First-principles data

crystal; space group; system; functional; remark; result
theta-Al2O3; C2/m; N on O's site, on the O site with 3 Al neighbours at a mean 1.79 Å, net spin 1 μB at charge 0 and 0 μB at charge -1, in a metastable form at charge -1; HSE06 + one-dimensional multiphonon theory; "other routes probably dominate; such values missed their lab check badly, and real capture can be far faster"; "direct multiphonon capture cross-section at 300 K (hole capture at charge -1) 6.7e-19 cm²; direct multiphonon capture cross-section at 150 K (hole capture at charge -1) 6.8e-19 cm²; direct multiphonon capture cross-section at 450 K (hole capture at charge -1) 1.5e-18 cm²; direct multiphonon capture coefficient at 300 K (hole capture at charge -1) 3e-12 cm³/s; activation energy of the capture cross-section near 300 K (hole capture at charge -1) 0.03 eV"
Ca-alloyed RP Sr4Ti3O10 (1 Sr → Ca per 2 f.u.); -; stress-free, space group P1, the ideal Ruddlesden-Popper cell's axes a ≤ b; r2SCAN+rVV10; "not checked against measurements; includes local shifts around the defects"; "mean polar displacement of Ti along a 0.002 Å; mean polar displacement of Ti along b 0.022 Å; mean polar displacement of Ti along c 0.002 Å"
clean diamond C(100)(2×1), symmetric-dimer reconstruction; -; "C atom (in C2H5O; bonded to 2 H, O and C) of reacted EtOH (split into C2H5O (on C) and H (on C)), adsorbed at an areal density of 0.99/nm²"; r2SCAN on r2SCAN+rVV10 geometries; other products may be lower; "Bader charge of C (ground state) 0.51 e; Bader charge of C (with the core hole, counting its charge) -0.61 e; adsorbate's gain of Bader electrons with the core hole (which overstates the charge transfer) 0.21"
RuOF4 adsorbed on Ru(0001) with an H precoverage of 11.8 nm⁻²; -; 1.02 nm² surface supercell; rev-vdW-DF2; this method missed its lab check on clean surfaces; "adsorption energy (negative if bound) -3.05 eV; change in adsorption energy from the clean surface (positive if weaker) 1.56 eV"
Ir(111) with a quarter monolayer of O adsorbed at fcc hollows in a (2×2) pattern; -; intact adsorbed C2H2, adsorbed at an areal density of 0.98/nm²; r2SCAN on r2SCAN+rVV10 geometries; a bond of the surface opens; work function with the adsorbate 5.18 eV
excess Y atom in non-crystalline W50Si20N30; -; relaxed from the largest voids, site-averaged; PBEsol on r2SCAN geometries; "the same calculation in r2SCAN missed its lab check; a learned potential made the glass; other atoms move most in some hops; a lower path may be missing; single hops understate the barrier to diffusion"; barrier of the easiest single hop 2.30 eV
H3O⁺-assisted cleavage of the Ga–O bond by HF in water for the GaF2(H2O)-OGa(OH)2(H2O) cluster model of Ga2O3; -; 3 more waters included explicitly, 1 mol dm⁻³ etchant with its components already associated, metal first takes up the new ligand; r2SCAN-D4/SMD//B3LYP-D4; "this method missed its lab check; the change with temperature is unreliable; the metal has fewer neighbors than in many solids, so may react far more easily than its film; the metal may hold too few waters; ωB97M-V's barriers on metals are below measured ones; forms with a further bridge, which can be much lower, were left out"; log10 of the Eyring rate per bond in s⁻¹ (80 °C, 1 mol/L of preassociated etchant) 6.1
bare Ta(110) slab; -; "surface Ta atom (bonded to 2 H and 10 Ta, and to P of the adsorbate; 0.2 Å above the adsorbate-free surface's top heavy atom) beside reacted PH3 (split into P (on Ta) and 3 × H (on Ta)), adsorbed at an areal density of 0.81/nm²"; r2SCAN+rVV10; other products may be lower; "shortest bond length Ta-H 2.05 Å; longest bond length Ta-H 2.06 Å; shortest bond length Ta-Ta 2.84 Å; longest bond length Ta-Ta 3.42 Å; bond length Ta-P (to the adsorbate) 2.93 Å"